Formula, Space group, System, Method, Remark, Surface energy γ [J m⁻²]
In2SbAs, P41212, (101) surface, r2SCAN+rVV10, -, 0.52
BiRhO3, "Pnma, orthorhombic", (100) slab, r²SCAN, -, 1.02
ZrIrSi, "Pnma, orthorhombic", (201) slab, PBEsol, -, 2.52
wurtzite ZnO, P63mc, (10-10) surface, r²SCAN, -, 1.11
Ta4ReN3, "Amm2, orthorhombic", (011) slab, r²SCAN, -, 2.94
IrAlGe, "F-43m, cubic", (110) slab, r²SCAN, -, 1.30
Sb2TeSe2, "Pnma, orthorhombic", (301) slab, r2SCAN+rVV10, -, 0.28
pentavanadium octasulfide, "P6_3/mmc, hexagonal", (10-13) slab, r²SCAN, -, 0.88
Mg13Cd7Zn14SnSe35, P1, (010) surface, r²SCAN, -, 0.40
Fe2CoRhPd, I4mm, (103) surface, r²SCAN, -, 2.21
LiSbTe2, "P-3m1, trigonal", (11-22) slab, r2SCAN+rVV10, -, 0.41
HgInAsSe, "R3m, rhombohedral", (01-18) slab, r2SCAN+rVV10, -, 0.51
La2Co5Ga2, "R-3m, rhombohedral", (10-14) slab, r²SCAN, -, 1.33
Hf6N, R-3, (2-1-13) surface, r²SCAN, -, 2.00
V5Mn2Ru, P4/mmm, (001) surface, r²SCAN, -, 2.73
CaY2O4, Fd-3m, (310) surface, r²SCAN, -, 1.35
tetragonal arsenic(V) oxide, -, "(100) slab, same facet, different termination", r2SCAN+rVV10, -, 0.96
Co4Ni5Al, Cmmm, (010) surface, r²SCAN, -, 2.37
Ti3O, "P6_3/mmc, hexagonal", (10-10) slab, r²SCAN, -, 2.05
Mg3B2N4, "P4_2/nnm, tetragonal", (110) slab, r²SCAN, may be polar, 0.97
RhTa7Nb7ReO40, Cm, (010) surface, r²SCAN, -, 1.12
CuAsTe, Pnma, (100) surface, r²SCAN, -, 0.35
Lu4Hf6Ga2N5, C2/m, (001) surface, PBEsol, -, 1.55
GdY17Ga6O36, P1, (11-1) surface, r²SCAN, -, 1.12